First-principles data

* Cr3Si5B in Pmmm: r2SCAN net moment 0.00 μB per atom
* GaNa3As2 in Ibam: r2SCAN net moment 0.00 μB per atom
* MgTi3CN3 in Pm-3m: r2SCAN net moment 0.00 μB per atom
* wurtzite HgTe in P63mc: r2SCAN+rVV10 net moment 0.00 μB per atom
* NbRhSi in Pnma: revTPSS net moment 0.00 μB per atom
* YLiC3Te2 in P2_1/m: r2SCAN net moment 0.00 μB per atom
* beta-AgI in P6_3mc: r2SCAN net moment 0.00 μB per atom
* Cr3Al4MnO12 in P-1: r2SCAN+U net moment 0.00 μB per atom